{"formula": "Cr8Ru", "sg": "I4/mmm", "xc": "optB86b-vdW", "calculated band gap [eV]": 0.00}